| compound | space group | system | functional | remark | result | experiment |
|---|---|---|---|---|---|---|
| ordered HgSn0.5Si0.5As2 | I-4 | temp. 300 K | r²SCAN+rVV10 | - | heat-carrier mean free path (median) 16 nm; median group speed of heat-conducting phonon modes 1.5 km s⁻¹; median phonon scattering time for heat-carrying modes 9.7 ps | - |
| Y2AgCuO4 | P-6m2 | - | r²SCAN | - | high-frequency dielectric constant ε∞ 4.63; ionic contribution to the dielectric constant 5.49; refractive index n 2.15; optical birefringence 0.099; below-bandgap Fresnel reflectance 0.134; electronic polarizability 16.6 Å³ per formula unit | - |
| Pt2AlCrO8 | Immm | - | r²SCAN | - | lattice vibrational free energy at 50 K 81 meV per atom; lattice vibrational free energy at 100 K 80 meV per atom; lattice vibrational free energy at 200 K 75 meV per atom; lattice vibrational free energy at 298 K 63 meV per atom; lattice vibrational free energy at 600 K -5 meV per atom; lattice vibrational free energy at 1000 K -150 meV per atom | - |
| SrBiO3 | C2/c | electrons | r²SCAN+SOC | The undoped crystal's own electrons and holes change the coefficient by 10 μV/K or more up to 10¹⁸ per cm³ at 900 K, and the second set's often at heavier doping and lower temperature too. Those values hang on the gap, and on giving electrons and holes the same relaxation time. r2SCAN usually makes a gap too narrow. HSE06 gives these bands a gap of 1.29 eV | thermopower S with 1e+18 carriers/cm³ at 900 K -360 μV K⁻¹; thermopower S with 1e+19 carriers/cm³ at 900 K -399 μV K⁻¹; thermopower S with 1e+20 carriers/cm³ at 900 K -219 μV K⁻¹; thermopower S with 1e+21 carriers/cm³ at 900 K -80 μV K⁻¹ | - |
| LaRh2Sn2 | P4/nmm | - | r²SCAN | - | resistivity ρa at T = 300 K 32 μΩ·cm; ρc(300 K) 110 μΩ·cm | - |
| Ag2ZnSiO4 | Pc | - | r²SCAN | signs depend on the cell's orientation | piezoelectric strain tensor component d11 16.2 pC/N; piezoelectric strain tensor component d12 -11.4 pC/N; piezoelectric strain tensor component d13 -6.2 pC/N; piezoelectric strain tensor component d15 -9.4 pC/N; piezoelectric strain tensor component d24 6.1 pC/N; piezoelectric strain tensor component d26 -9.6 pC/N | - |
| Y2ZnSe4 | Fd-3m | - | r²SCAN+rVV10 and r²SCAN | - | dimensionless Fröhlich coupling strength for electrons 0.785; polaronic binding energy of a conduction electron 22 meV; electron polaron mass 0.23 m₀; Fröhlich polaron coupling constant for holes 1.44; hole polaron binding energy 41 meV; hole polaron effective mass 1.1 m₀ | - |
| Cu2ZnSiTe3S | Cm | - | r²SCAN | - | mean atomic volume 24.2 Å3/atom | - |
| Ce2O3 | P-3m1 | - | r²SCAN+U | - | Ce RMS displacement per axis at 298 K 0.076 Å; O RMS displacement per axis at 298 K 0.099 Å | - |
| monoclinic TaS3 | P21/m | - | r²SCAN+rVV10 | - | calculated bandgap energy 0.00 eV | band gap 0.16 eV (monoclinic, Peierls (CDW) gap 2Δ, below the Peierls transition, resistivity) |
| pyrochlore Bi2Sn2O7 | - | 1s core orbital of oxygen, reference: IrO2, in space group 136 | r²SCAN | - | EB measured from E_VBM 528.01 eV; core-level binding energy shift -1.99 eV; ΔBE (initial-state contribution) -3.03 eV; screening correction to the initial-state core-level shift 1.04 eV | - |
| ZrNiGe half-Heusler | - | holes in the valence band | HSE06+SOC | - | thermopower S with 1e+18 carriers/cm³ at 600 K 669 μV K⁻¹; thermopower S with 1e+19 carriers/cm³ at 600 K 482 μV K⁻¹; thermopower S with 1e+20 carriers/cm³ at 600 K 286 μV K⁻¹; thermopower S with 1e+21 carriers/cm³ at 600 K 110 μV K⁻¹ | - |
| ZnGa2Te2Se2 | P1 | - | r²SCAN and r²SCAN+rVV10 | signs depend on the cell's orientation | Pockels coefficient r63 4.21 pm/V; Pockels coefficient r52 4.20 pm/V; Pockels coefficient r41 4.13 pm/V; Pockels coefficient r43 1.27 pm/V; Pockels coefficient r32 1.03 pm/V; Pockels coefficient r22 0.97 pm/V | - |
| alpha-AgVO3 | C2/c | - | HSE | - | high-frequency dielectric constant ε∞ 4.32; refractive index n 2.08; optical birefringence 0.176; below-bandgap Fresnel reflectance 0.123; electronic polarizability 9.05 Å³ per formula unit | - |
| ordered Rb0.5Li0.5BH4 | Cmc21 | - | r²SCAN | has imaginary modes; without LO-TO splitting | highest optical phonon frequency at Γ 2456 cm^-1 | - |
| Ba2InGaS5 | Cmc21 | temp. 300 K | r²SCAN+rVV10 | - | frequency ω at which the normalized cumulative κL reaches 50% 33 cm^-1; frequency ω at which the normalized cumulative κL reaches 90% 144 cm^-1 | - |
| Rh6Sn5B2 | P-62m | negative charge carriers (e⁻) | r²SCAN+SOC | The undoped crystal's own electrons and holes change the coefficient by 10 μV/K or more up to 10²¹ per cm³ at 300 K, up to 10²¹ at 600 K and up to 10²¹ at 900 K, and the second set's often at heavier doping and lower temperature too. Those values, of which some even have their sign reversed, hang on the overlap, and on giving electrons and holes the same relaxation time. r2SCAN can close a real gap. HSE06 gives these bands no gap | largest ratio of power factor to scattering time at 300 K 0.23 ×10¹⁰ W/(m K² s); largest ratio of power factor to scattering time at 600 K 0.25 ×10¹⁰ W/(m K² s); largest ratio of power factor to scattering time at 900 K 0.48 ×10¹⁰ W/(m K² s) | - |
| Al3BC | P63/mmc | - | r²SCAN | - | nearest-neighbour bond length d(Al–C) 2.00 Å; nearest-neighbour bond length d(Al–B) 2.19 Å | - |
| Cu2HfTe3 | C2/m | holes | r²SCAN+SOC | The undoped crystal's own electrons and holes change the coefficient by 10 μV/K or more up to 10¹⁹ per cm³ at 300 K, up to 10¹⁹ at 600 K and up to 10²⁰ at 900 K, and the second set's often at heavier doping and lower temperature too. Those values, of which some even have their sign reversed, hang on the gap, and on giving electrons and holes the same relaxation time. r2SCAN usually makes a gap too narrow. HSE06 gives these bands a gap of 0.41 eV | largest ratio of power factor to scattering time at 300 K 3.2 ×10¹⁰ W/(m K² s); largest ratio of power factor to scattering time at 600 K 7.5 ×10¹⁰ W/(m K² s); largest ratio of power factor to scattering time at 900 K 15 ×10¹⁰ W/(m K² s) | - |
| ZrPO4 | Cm | temp. 300 K | r²SCAN | - | heat-carrier mean free path (median) 34 nm; median group speed of heat-conducting phonon modes 3.3 km s⁻¹; median phonon scattering time for heat-carrying modes 8.2 ps | - |
| Ba2WO3F4 | Cc | - | r²SCAN | - | highest linear electro-optical (Pockels) coefficient 8.53 pm/V; largest product of the cubed refractive index and the Pockels coefficient 49.7 pm/V; maximum electro-optic figure of merit n³r/ε (ε along the field) 2.59 pm/V | - |
| GaAlO3 | R32 | - | r²SCAN | - | per cent change in a-axis length for a unit-cell volume change of 1 per cent 0.31; per cent change in c-axis length for a unit-cell volume change of 1 per cent 0.37 | - |
| BaAu2SiS4 | I222 | at 300 K | r²SCAN+rVV10 | - | heat-carrier mean free path (median) 14 nm; median group speed of heat-conducting phonon modes 1.3 km s⁻¹; median phonon scattering time for heat-carrying modes 12 ps | - |
| Rh3Te8 | R-3 | - | PBEsol+SOC | - | Drude plasma frequency 2.5 eV; rms Fermi velocity 0.40 ×10⁶ m/s; spin-summed density of states at the Fermi energy 0.35 per eV per atom; electron-phonon interaction constant λel-ph 0.40; electron-phonon coupling parameter for transport 0.43; median phonon energy weighted by α_tr²F(ω)/ω 12 meV | - |
| HfTi2O6 | C2/m | - | r²SCAN | has imaginary modes; without LO-TO splitting | highest optical phonon frequency at Γ 809 cm^-1 | - |
| 3R-WSe2 | - | - | r²SCAN+rVV10 and r²SCAN | - | dimensionless Fröhlich coupling strength for electrons 0.013; polaronic binding energy of a conduction electron 0.42 meV; electron polaron mass 0.53 m₀; Fröhlich polaron coupling constant for holes 0.017; hole polaron binding energy 0.53 meV; hole polaron effective mass 0.84 m₀ | - |
| SrCaS2 | P4/nmm | - | r²SCAN+rVV10 | - | lattice vibrational free energy at 50 K 33 meV per atom; lattice vibrational free energy at 100 K 31 meV per atom; lattice vibrational free energy at 200 K 14 meV per atom; lattice vibrational free energy at 298 K -13 meV per atom; lattice vibrational free energy at 600 K -139 meV per atom; lattice vibrational free energy at 1000 K -364 meV per atom | - |
| AlVO4 | C2/m | - | r²SCAN | - | high-frequency dielectric constant ε∞ 4.71; ionic contribution to the dielectric constant 14.9; refractive index n 2.17; optical birefringence 0.300; below-bandgap Fresnel reflectance 0.136; electronic polarizability 8.41 Å³ per formula unit | - |
| La2AgGaSe5 | Cmc21 | - | r²SCAN+rVV10 | - | lattice vibrational free energy at 50 K 22 meV per atom; lattice vibrational free energy at 100 K 16 meV per atom; lattice vibrational free energy at 200 K -10 meV per atom; lattice vibrational free energy at 298 K -48 meV per atom; lattice vibrational free energy at 600 K -207 meV per atom; lattice vibrational free energy at 1000 K -477 meV per atom | - |
| CaCO3 | P-1 | - | r²SCAN | - | wavenumber ν̃ of the most intense IR line 1481 cm^-1; highest infrared intensity among the vibrational modes 1451 km/mol; combined IR intensity of all vibrational modes 3815 km/mol; highest infrared-active longitudinal optical mode frequency 1622 cm^-1 | - |
| K2MgRuH6 | P-3m1 | temp. 300 K | r²SCAN | - | a-axis lattice thermal conductivity 3.1 W/(m K); lattice thermal conductivity along the b axis 3.1 W/(m K); c-axis lattice thermal conductivity 14 W/(m K) | - |
| Cu2Ga2SeS3 | C2 | at 300 K | r²SCAN | - | cutoff frequency for 50% of the phonon heat transport in 100 nm grains 53 cm^-1; cutoff frequency for 90% of the phonon heat transport in 100 nm grains 109 cm^-1 | - |